compound & symmetry & system & theory & ionization potential [eV] \\
\hline
In5GaSb6 & C2 & (100) surface, 20.5 Å film & HSE06 hybrid DFT & 4.81 \\